Computed values

Formula & Symmetry & Theory & Remark & Formation energy from the elements [eV per atom] \\
\hline
AuCu5Cl6 & P3m1, no. 156 & SevenNet-0 (machine-learned potential) & - & -0.4 \\
MgSnN2 & P3m1 & DFT (PBE) & - & -0.2 \\
PtAgCu2 & R-3m, no. 166 & PET-OMAD-S (machine-learned potential) & - & 0.0 \\
Na2TaNbO6 & P4/mmm, no. 123 & DFT (PBE) & - & -2.6 \\
Ti2ZrVSi4 & Pmmm, no. 47 & revTPSS & - & -0.6 \\
TaNbV & Imma, no. 74 & DFT (PBE) & - & 0.0 \\
ordered In0.5Al0.5P & P3m1, no. 156 & DFT (PBE) & - & -0.4 \\
AuGaO2 & P3m1, no. 156 & r2SCAN meta-GGA & doubtful: it includes the strain energy of another functional's geometry & -0.8 \\
WSnS4 & P3m1, no. 156 & optB88-vdW & doubtful: it includes the strain energy of another functional's geometry & -0.5 \\
PbSiS4 & I-4, no. 82 & PBE+D3(BJ) & doubtful: it includes the strain energy of another functional's geometry & -0.4 \\
CuScO2 & P4/mmm, no. 123 & DFT-LDA & doubtful: it includes the strain energy of another functional's geometry & -2.1 \\
Ag4InBi & R3, no. 146 & PET-OMat-S (machine-learned potential) & - & 0.0 \\